Calculated properties

Compound & Symmetry & System & Method & Remark & Result \\
\hline
cubic dipotassium hexabromoplatinate & No. 225 & electrons & r2SCAN + spin-orbit coupling & The undoped crystal's own electrons and holes change the coefficient by 10 μV/K or more up to 10¹⁸ per cm³ at 900 K, and the second set's often at heavier doping and lower temperature too. Those values hang on the gap, and on giving electrons and holes the same relaxation time. r2SCAN usually makes a gap too narrow. HSE06 gives these bands a gap of 1.94 eV & Seebeck coefficient S at T = 900 K and doping concentration 1e+18 cm⁻³ -620 uV/K; Seebeck coefficient S at T = 900 K and doping concentration 1e+19 cm⁻³ -436 uV/K; Seebeck coefficient S at T = 900 K and doping concentration 1e+20 cm⁻³ -243 uV/K; Seebeck coefficient S at T = 900 K and doping concentration 1e+21 cm⁻³ -81 uV/K \\
CdZnS$_2$ & No. 26 & holes & r2SCAN + spin-orbit coupling & - & Seebeck coefficient S at T = 600 K and doping concentration 1e+18 cm⁻³ 648 uV/K; Seebeck coefficient S at T = 600 K and doping concentration 1e+19 cm⁻³ 451 uV/K; Seebeck coefficient S at T = 600 K and doping concentration 1e+20 cm⁻³ 266 uV/K; Seebeck coefficient S at T = 600 K and doping concentration 1e+21 cm⁻³ 120 uV/K \\
Pd3P2S8 & P-3m1 & at 300 K & r2SCAN+rVV10 & - & lattice contribution to the thermal conductivity along a within one grain of size 100 nm 2.2 W/m·K; single-grain lattice thermal conductivity κ$_l$ (b axis, 100 nm grain) 2.2 W/m·K; single-grain lattice thermal conductivity κ$_l$ (c axis, 100 nm grain) 1.4 W/m·K \\
Zn$_4$Te$_3$Se & No. 215 & at 300 K & r2SCAN+rVV10 & - & frequency at 50% cumulative lattice thermal conductivity 34 cm-1; frequency at 90% cumulative lattice thermal conductivity 81 cm-1 \\
BaAsS3 & P21/c & - & r2SCAN+rVV10 & - & square root of the a-axis mean-square displacement of Ba at 298 K 0.135 Å; rms displacement of Ba along the b axis at 298 K 0.127 Å; u$_{rms}$ of Ba along c at 298 K 0.121 Å; square root of the a-axis mean-square displacement of As at 298 K 0.115 Å; rms displacement of As along the b axis at 298 K 0.113 Å; u$_{rms}$ of As along c at 298 K 0.108 Å \\
La$_2$ZnTi$_2$O$_8$ & No. 115 & at 600 K & r2SCAN meta-GGA & - & median free path ℓ of the phonons that carry heat 14 nm; thermal-conductivity-weighted median phonon group velocity 3.1 km/s; thermal-conductivity-weighted median phonon lifetime 4.0 ps \\
Ti3Ni4Sb4 & I-42m & electrons & r2SCAN + spin-orbit coupling & The undoped crystal's own electrons and holes change the coefficient by 10 μV/K or more up to 10¹⁸ per cm³ at 600 K and up to 10¹⁹ at 900 K, and the second set's often at heavier doping and lower temperature too. Those values hang on the gap, and on giving electrons and holes the same relaxation time. HSE06 gives these bands a gap of 0.81 eV & Seebeck coefficient S at T = 900 K and doping concentration 1e+18 cm⁻³ -105 uV/K; Seebeck coefficient S at T = 900 K and doping concentration 1e+19 cm⁻³ -312 uV/K; Seebeck coefficient S at T = 900 K and doping concentration 1e+20 cm⁻³ -352 uV/K; Seebeck coefficient S at T = 900 K and doping concentration 1e+21 cm⁻³ -176 uV/K \\
V$_2$O$_5$ (divanadium pentoxide) & No. 12 & holes & r2SCAN + spin-orbit coupling & - & Seebeck coefficient S at T = 600 K and doping concentration 1e+18 cm⁻³ 813 uV/K; Seebeck coefficient S at T = 600 K and doping concentration 1e+19 cm⁻³ 614 uV/K; Seebeck coefficient S at T = 600 K and doping concentration 1e+20 cm⁻³ 416 uV/K; Seebeck coefficient S at T = 600 K and doping concentration 1e+21 cm⁻³ 220 uV/K \\
CaTi2O5 & Pbam & electrons & HSE06 + spin-orbit coupling & - & Seebeck coefficient S at T = 600 K and doping concentration 1e+18 cm⁻³ -744 uV/K; Seebeck coefficient S at T = 600 K and doping concentration 1e+19 cm⁻³ -546 uV/K; Seebeck coefficient S at T = 600 K and doping concentration 1e+20 cm⁻³ -348 uV/K; Seebeck coefficient S at T = 600 K and doping concentration 1e+21 cm⁻³ -156 uV/K \\
RhAsP & No. 14 & holes & r2SCAN + spin-orbit coupling & The undoped crystal's own electrons and holes change the coefficient by 10 μV/K or more up to 10¹⁸ per cm³ at 600 K and up to 10¹⁹ at 900 K, and the second set's often at heavier doping and lower temperature too. Those values hang on the gap, and on giving electrons and holes the same relaxation time. r2SCAN usually makes a gap too narrow. HSE06 gives these bands a gap of 0.87 eV & peak relaxation-time-normalized power factor at 300 K with S at least 100 μV K⁻¹ in absolute value 11 ×10¹⁰ W/(m K² s) \\
Al$_2$SbAs & No. 122 & - & r2SCAN + spin-orbit coupling & - & ratio of electrical conductivity to relaxation time at 900 K without doping 0.0013 ×10¹⁸ per Ω m s \\
ZrTiO$_4$ (zirconium titanate) & No. 13 & at 600 K & r2SCAN meta-GGA & - & median free path ℓ of the phonons that carry heat 5.0 nm; thermal-conductivity-weighted median phonon group velocity 3.7 km/s; thermal-conductivity-weighted median phonon lifetime 1.3 ps \\